Simulation summary

Ca2Ir2In [P4/mbm]
functional: r²SCAN
volume per atom: 21.8 Å³ per atom

VMoNi14 [Imm2, no. 44]
functional: N12
remark: doubtful: it includes the strain energy of another functional's geometry
mixing energy relative to VNi7 and MoNi7 in the P-6m2 structure: -1.580 meV per atom

AgZnCdGaTe4 [Pm, no. 6]
functional: GGA-PBEsol
formation enthalpy: -0.26 eV atom⁻¹

K2Pb2O3 [I213, no. 199], Pb-site Bi, substituted fraction x = 1/8
functional: HSE06
calculated max. energy gap near E_F: 1.598 eV
calculated E_gap (HOMO-LUMO): 0.000 eV
max. atomic spin moment m_s: 0.170 μ_B

ordered Cd0.125Zn0.875S [Pm, no. 6], S-site Se (site 6 of 8), substituted fraction x = 1/16
functional: r²SCAN+D4
calculated max. energy gap near E_F: 2.380 eV
calculated E_gap (HOMO-LUMO): 2.380 eV

tantalum dioxide fluoride [Imma, no. 74]
functional: PBEsol0
calculated max. energy gap near E_F: 4.827 eV
calculated E_gap (HOMO-LUMO): 4.827 eV
measured: TaO2F (Pm-3m): optical gap = 4.1 eV (powder, diffuse reflectance)

YGe2NbO6 (010) [Amm2, no. 38], d_slab = 12.4 Å
functional: r²SCAN
surface energy γ: 0.61 J/m²

ScSbO4 [C2/c, no. 15], O-site N (next to 2 Sb and 1 Sc), substituted fraction x = 1/16
functional: GGA-PBEsol
ΔE_sub: 4.77 eV